Calculated properties

Q: What does r²SCAN give for an In_Ga center in vanadium gallium carbide (V4GaC2) [Cmcm] (1/6 substitution)?
A: The a is 3.048 Å, the lattice constant b is 9.984 Å, the length of lattice vector c is 10.44 Å, the avg. dopant–NN distance (6 neighbors) is 2.619 Å and the relative variation of the volume per atom is 1.434 %.

Task: estimate the r2SCAN+rVV10 result for Mo2V2S5Te3 [P3m1].
Answer: a 3.316 Å and length of lattice vector c 25.85 Å

Q: What does r²SCAN give for a Co_Fe center in gamma-iron (12.5% Co substitution)?
A: The a is 3.627 Å, the avg. dopant–NN distance (12 neighbors) is 2.565 Å and the relative variation of the volume per atom is -1.671 %.

Task: estimate the r²SCAN result for a Li_Cu center (site 1 of 3) in intermetallic Co7Cu3 [P3m1] (8.33% Li substitution).
Answer: a 2.477 Å, length of lattice vector c 20.53 Å, avg. dopant–NN distance (12 neighbors) 2.520 Å and relative variation of the volume per atom 0.019 %

Q: What does r²SCAN give for N substituting for O (next to 2 Ta) in Ba3Ta2TiO9 [P-3m1] (1 in 27)?
A: The a is 5.751 Å, the length of lattice vector c is 7.048 Å, the avg. dopant–NN distance (2 neighbors) is 1.980 Å and the relative variation of the volume per atom is 0.044 %.

Q: What does r²SCAN give for Li substituting for Si in 3C-SiC [F-43m] (1 in 27)?
A: The a is 4.369 Å, the avg. dopant–NN distance (4 neighbors) is 2.088 Å and the relative variation of the volume per atom is 0.875 %.

Q: What does r²SCAN give for an As_Se center (site 3 of 3) in Mg3Zn5S5Se3 [P3m1] (1/12 substitution)?
A: The a is 3.950 Å, the length of lattice vector c is 25.94 Å, the avg. dopant–NN distance (4 neighbors) is 2.410 Å and the relative variation of the volume per atom is -0.053 %.

Q: What does r²SCAN give for an Ag_Cu center in lanthanum copper oxide (LaCu2O4) [I4_1/a] (1/8 substitution)?
A: The a is 5.902 Å, the length of lattice vector c is 9.828 Å, the avg. dopant–NN distance (4 neighbors) is 2.007 Å and the relative variation of the volume per atom is 1.752 %.

Q: What does r²SCAN give for Pb4SnSe4Te [Cm]?
A: The a is 7.615 Å, the lattice constant b is 4.396 Å and the length of lattice vector c is 18.12 Å.

Q: What does r²SCAN give for a Te_Sb center in Ga3PAsSb [P2_1] (1/8 substitution)?
A: The a is 4.071 Å, the lattice constant b is 6.665 Å, the length of lattice vector c is 10.75 Å, the avg. dopant–NN distance (4 neighbors) is 2.717 Å and the relative variation of the volume per atom is 0.712 %.

Q: What does PBEsol give for intermetallic LuNi2Al5 [Immm]?
A: The a is 3.822 Å, the lattice constant b is 7.112 Å, the length of lattice vector c is 9.252 Å, the crystal density is 5.643 g/cm^3, the mean nearest-neighbour (NN) spacing is 2.430 Å and the Lu–neighbour distance averaged over the 20 closest atoms is 3.331 Å.

Task: estimate the r²SCAN result for intermetallic IrSn2 [Fm-3m].
Answer: a 6.366 Å
When it is measured, a = 6.34 Å (fluorite, 298 K).

Q: What does r²SCAN give for a Sb_Ir center in A15 Nb3Ir (12.5% Sb substitution)?
A: The a is 5.165 Å, the avg. dopant–NN distance (12 neighbors) is 2.918 Å and the relative variation of the volume per atom is 0.879 %.

Q: What does r²SCAN give for indium gallium aluminum phosphide (InGaAl3P5) [Cm]?
A: The a is 6.796 Å, the lattice constant b is 3.924 Å and the length of lattice vector c is 16.23 Å.

Q: What does r²SCAN give for a Mg_Cu center in orthorhombic SrCuO2 (1/8 substitution)?
A: The a is 3.581 Å, the lattice constant b is 16.27 Å, the length of lattice vector c is 3.929 Å, the avg. dopant–NN distance (4 neighbors) is 1.971 Å and the relative variation of the volume per atom is 0.379 %.

Q: What does PBEsol give for CuAu-I-type PtMn?
A: The a is 2.746 Å and the length of lattice vector c is 3.689 Å.
As measured, it has a = 2.83 Å (β', CuAu I type (L1_0), primitive tetragonal cell).

Q: What does r²SCAN give for Al substituting for Ge in Sc2GeTe4 [C2/m] (1 in 5)?
A: The a is 15.40 Å, the lattice constant b is 4.143 Å, the length of lattice vector c is 7.253 Å, the avg. dopant–NN distance (6 neighbors) is 2.913 Å and the relative variation of the volume per atom is -1.440 %.

Q: What does r²SCAN give for ScPdAg [I4mm]?
A: The a is 3.447 Å and the length of lattice vector c is 8.918 Å.

Task: estimate the HSE06+D3 result for a Pb_Si center in orthorhombic silicon disulfide (6.25% Pb substitution).
Answer: a 5.568 Å, lattice constant b 10.17 Å, length of lattice vector c 5.613 Å, avg. dopant–NN distance (4 neighbors) 2.452 Å and relative variation of the volume per atom 1.281 %

Q: What does r²SCAN give for calcium gold aluminum germanide (CaAuAlGe) [R3m]?
A: The a is 4.290 Å, the length of lattice vector c is 16.16 Å, the crystal density is 6.511 g/cm^3, the mean nearest-neighbour (NN) spacing is 2.712 Å and the Au–neighbour distance averaged over the 6 closest atoms is 2.731 Å.

Q: What does r²SCAN give for BaPt3As [Cmcm]?
A: The a is 6.389 Å, the lattice constant b is 10.76 Å, the length of lattice vector c is 5.928 Å, the crystal density is 12.99 g/cm^3, the mean nearest-neighbour (NN) spacing is 2.595 Å and the smallest interatomic separation is 2.419 Å.

Q: What does r²SCAN give for intermetallic Nb3MoCo8 [P3m1]?
A: The a is 4.771 Å and the length of lattice vector c is 7.827 Å.

Q: What does r²SCAN give for Te substituting for S (next to 2 Hg, 1 Mg and 1 Zn) in Mg2Hg2ZnS5 [Cm] (1 in 15)?
A: The a is 13.48 Å, the lattice constant b is 4.056 Å, the length of lattice vector c is 9.982 Å, the avg. dopant–NN distance (4 neighbors) is 2.715 Å and the relative variation of the volume per atom is 2.425 %.

Q: What does r²SCAN give for a two-dimensional (2D) nanosheet of vanadium manganese telluride (VMn3Te8)?
A: The a is 7.620 Å and the geometric thickness (center to center of the outermost atoms) is 3.181 Å.

Task: estimate the r²SCAN result for an Ag_Pd center (4-fold site) in magnesium lanthanum palladium arsenide (MgLa2Pd3As4) [C222] (1/9 substitution).
Answer: a 6.252 Å, lattice constant b 6.266 Å, length of lattice vector c 10.52 Å, avg. dopant–NN distance (4 neighbors) 2.717 Å and relative variation of the volume per atom 1.330 %

Q: What does r²SCAN give for an In_Mg center in MgLa2CBi [P4/mmm] (1/6 substitution)?
A: The a is 5.352 Å, the length of lattice vector c is 4.466 Å, the avg. dopant–NN distance (2 neighbors) is 2.359 Å and the relative variation of the volume per atom is 0.330 %.

Q: What does r²SCAN give for Al substituting for Co in CoGaGe [Pnma] (1 in 8)?
A: The a is 7.850 Å, the lattice constant b is 4.005 Å, the length of lattice vector c is 5.641 Å, the avg. dopant–NN distance (10 neighbors) is 2.578 Å and the relative variation of the volume per atom is 2.721 %.

Q: What does r²SCAN give for Nb4Cr4CN3 [Amm2]?
A: The a is 3.023 Å, the lattice constant b is 6.052 Å and the length of lattice vector c is 14.70 Å.

Task: estimate the r²SCAN result for Na substituting for Nb in Nb4N5 [I4/m] (25% Na).
Answer: a 7.377 Å, length of lattice vector c 4.115 Å, avg. dopant–NN distance (6 neighbors) 2.383 Å and relative variation of the volume per atom 10.54 %

Task: estimate the r²SCAN result for an Al_Co center in intermetallic ZrCo4Au [F-43m] (1/16 substitution).
Answer: a 6.880 Å, avg. dopant–NN distance (6 neighbors) 2.461 Å and relative variation of the volume per atom 0.897 %

Task: estimate the r²SCAN result for gold indium chromium sulfide (AuInCr4S8) [F-43m].
Answer: a 10.22 Å

Task: estimate the r²SCAN result for a Si_P center (site 2 of 3) in Ga7N4P3 [R3m] (11.1% Si substitution).
Answer: a 3.455 Å, length of lattice vector c 60.46 Å, avg. dopant–NN distance (4 neighbors) 2.284 Å and relative variation of the volume per atom -0.046 %